gas-phase ionizing electron–Nb(O)H3 collision yielding H + Nb(O)H2⁺ + 2e with the ion in a rearranged structure
functional: PBE0-D3(BJ)//ωB97X-D3(BJ)
remark: not checked against measurements; a ground state's spin is unsure
0 K thermochemical threshold energy: 10.65 eV